Formula & System & Method & Remark & Stable charge state q at E$_{F}$ = E$_{V}$ (amorphous InGaZnO$_{4}$) [e] \\
\hline
an O vacancy with added NH near the interface of amorphous Al2O3 on amorphous InGaZnO4 & 6.4 Å into the amorphous InGaZnO4 from interface 1 & TASK & one site in one model; shallow levels aren't counted; the passivant doesn't stay bonded at the defect; includes a wider rearrangement of the stack; its depth differs with its charge & 5 \\